Computed values

At the HSE06 + SOC level, electrons in AlF3 in Cmcm shows a S at carrier concentration 1e+18 cm⁻³ and T = 900 K of -566 uV/K, a S at carrier concentration 1e+19 cm⁻³ and T = 900 K of -369 uV/K and a S at carrier concentration 1e+20 cm⁻³ and T = 900 K of -182 uV/K.
At the HSE06 + SOC level, free carriers (electrons) in HfBa$_2$O$_4$ in I4/mmm, no. 139 shows a maximum S²σ/τ at room temperature for abs(S) ≥ 100 μV/K of 3.2 ×10¹⁰ W/(m K² s) and a maximum S²σ/τ at 600 K for abs(S) ≥ 100 μV/K of 24 ×10¹⁰ W/(m K² s).